DFT results

Ba2AuSb (R-3m) by HSE -> calculated energy band gap 0.99 eV
AsGa₃PSb (Cm), using the Al₃PAsSb cell parameters by r²SCAN -> calculated energy band gap 0.68 eV
Be₂CdTe₄Zn (P3m1) by HSE -> calculated energy band gap 2.17 eV
AsGa₄InSb₄ (R3m) by HSE -> calculated energy band gap 0.00 eV